Simulation summary

Ti₂Nb₃CN₄ (space group P6̄m2), neutral Ti vacancy, 40-atom supercell, referenced to the pure elements by PET-OMat-S (machine-learned potential) -> ΔE_f 3.79 eV
In₂Ga₂As₃Sb (space group Pmm2), neutral Sb on the Ga site (next to 2 As and 2 Sb), 32-atom host supercell by DFT (r2SCAN) -> average outward relaxation of the first-neighbor shell around the defect 0.208 Å, displacement d_max of the most displaced host atom 0.431 Å
CaFe2Ni3 (space group P6/mmm) by DFT (r2SCAN) -> electronic density of states near the Fermi level (within about 0.4 eV) 0.516 states/eV per atom, near-E_F spin polarization -49.24 %, largest atomic spin magnetic moment 3.023 Bohr magnetons
In10N2As5PSb2 (space group Pm) by DFT (r2SCAN) -> electronic density of states near the Fermi level (within about 0.4 eV) 0.083 states/eV per atom
LaNiGa₃ (space group I4̄m2), (100) facet, film thickness 4.2 Å by DFT (r2SCAN) -> electronic density of states near the Fermi level (within about 0.2 eV) 0.586 states/eV per atom
gallium monoxide (GaO) (space group P4₁2₁2), (001) facet, film thickness 13.5 Å by HSEsol -> calculated band-gap energy 0.00 eV
EuGe2-type barium disilicide, Sc atom occupying a Ba lattice site, 16.7% Sc doping by DFT-PBEsol -> electronic density of states near the Fermi level (within about 0.4 eV) 0.337 states/eV per atom
HfZrGa6 (space group P4/mmm), Sn substituting for Ga (next to 8 Ga and 4 Hf), 1 in 24 by DFT (LDA) (remark: doubtful) -> ΔE_sub 0.97 eV
Hf₂CrSi₂ (space group P4/mbm) by SevenNet-0 (machine-learned potential) (remark: doubtful: the cell is unstable against strain in DFT) -> B_0 157 GPa
TiTaMo₄ (space group Cmmm) by PET-OMat-S (machine-learned potential) -> G_Hill 79.80 GPa, Young's modulus E in the Hill approximation 213.1 GPa, Poisson's ratio (Voigt–Reuss–Hill average) 0.335, v_L (polycrystal) 5.536 km s⁻¹, transverse acoustic velocity v_T in polycrystalline form 2.757 km s⁻¹, Debye temperature from elastic wave velocities 364.4 K
PdAl₂ (space group Fm3̄m), Mo atom occupying an Al lattice site, 1 in every 32 substituted by DFT-PBEsol -> electronic density of states near the Fermi level (within about 0.4 eV) 0.402 states/eV per atom
Lu2BiO2, (101) film, about 7 Å thick (on the ordered crystal's own axes), with La for the outermost Lu by DFT (r2SCAN) -> electronic density of states near the Fermi level (within about 0.2 eV) 0.232 states/eV per atom
V₄NiGa (space group Cmmm), (100) facet, film thickness 7.8 Å by WC -> electronic density of states near the Fermi level (within about 0.2 eV) 1.055 states/eV per atom
NaAgTa2N4 (space group I-4) by DFT-PBEsol -> ΔE_f -0.70 eV per atom
TiV₂Ge₂ (space group P4/mbm) by MS-PBEl (remark: doubtful: it includes the strain energy of another functional's geometry) -> ΔE_f -0.47 eV per atom
fergusonite LuNbO4 (space group C2/c), (110) surface, 9.3 Å film by r2SCAN+D3(BJ) -> IP 5.75 eV
Cs₂ZnF₅ (space group P4/mmm), neutral F vacancy (6-fold site), 32-atom supercell, referenced to the pure elements by r2SCAN+SOC (remark: doubtful: it includes the strain energy of another functional's geometry) -> ΔE_f 0.66 eV
Mg₂Rh₂Si (space group P4/mbm) by r2SCAN+SOC (remark: doubtful: it includes the strain energy of another functional's geometry) -> ΔE_f -0.68 eV per atom
chalcopyrite In₀.₅Ga₀.₅As, (110) facet, film thickness 12.5 Å by DFT (r2SCAN) -> surface energy per unit area 0.64 J/m^2
Ba3EuH4Cl4 (space group I4mm) by DFT-PBEsol -> ΔE_f -1.64 eV per atom
Fe2Pd8Sb (space group C2/m) by PET-OMat-S (machine-learned potential) -> G_Hill 41.10 GPa, Young's modulus E in the Hill approximation 112.5 GPa, Poisson's ratio (Voigt–Reuss–Hill average) 0.369, v_L (polycrystal) 4.307 km s⁻¹, transverse acoustic velocity v_T in polycrystalline form 1.964 km s⁻¹, Debye temperature from elastic wave velocities 265.1 K
MnRh₅Cu₂ (space group I4/mmm) by hybrid DFT (HSE06) -> calculated band-gap energy 0.00 eV
Mn₆InGa₃Al₂ (space group Cm) by DFT (r2SCAN) -> atomic volume 14.6 Å^3/atom
TiNb2Mo3 (space group Cmm2) by r2SCAN+D3(BJ)-ATM -> atomic volume 16.4 Å^3/atom
CaZn₂Si₂ (space group I4/mmm), (100) facet, film thickness 4.2 Å by vdW-DF3-opt2 (remark: doubtful: it includes the strain energy of another functional's geometry) -> surface energy per unit area 1.05 J/m^2
PuSF (space group P4/nmm) by DFT (r2SCAN) (remark: doubtful) -> electronic density of states near the Fermi level (within about 0.4 eV) 0.704 states/eV per atom, near-E_F spin polarization 100 %
Mg₄Ag₅Sn (space group P4/mmm) by r2SCAN+D3(BJ)-ATM -> electronic density of states near the Fermi level (within about 0.2 eV) 0.258 states/eV per atom
Ga₄Al₃P₂As₅ (space group Cm), neutral As vacancy (site 5 of 5), 42-atom host supercell by DFT (LDA) (remark: doubtful) -> total spin magnetic moment of the cell 0.000 Bohr magnetons, largest atomic spin magnetic moment 0.000 Bohr magnetons
Sr₂ZnGa₂ (space group C2/m), (010) facet, film thickness 4.7 Å by DFT-PBEsol -> calculated band-gap energy 0.00 eV
Cd₃InAlO₆ (space group R3m), neutral Cd vacancy (site 1 of 3), 33-atom host supercell by DFT (r2SCAN) -> total spin magnetic moment of the cell 2 Bohr magnetons, largest atomic spin magnetic moment 0.475 Bohr magnetons
SrCaAg (space group C2/m), (110) facet, film thickness 4.0 Å by hybrid DFT (HSE06) -> work function Φ 2.59 eV
Pt6Ni5P (space group Immm), (010) surface, 10.4 Å film by r2SCAN+rVV10 -> work function Φ 5.29 eV